First-principles data

## AgCrGeSe3 (Cmcm, No. 63)
r2SCAN results
ΔH_f: -0.41 eV per atom

## Sc6FeCo5 (Immm)
r2SCAN results
ΔH_f: -0.22 eV per atom